Task: estimate the r2SCAN+rVV10 result for a Pd (111)/V2C (110) (ζ-Fe2N type) stack (remark: this method failed its lab check).
Answer: W_sep 4.47 J m⁻², work of adhesion (lesser of the work of separation and twice the metal surface energy) 3.78 J m⁻² and θc 0 deg

Q: What does r2SCAN+rVV10 give for C2/m Nb2Se(001) on Cmcm Al2TiO5(011) (remark: this method failed a lab check: work of separation)?
A: The W_sep is 0.76 J m⁻².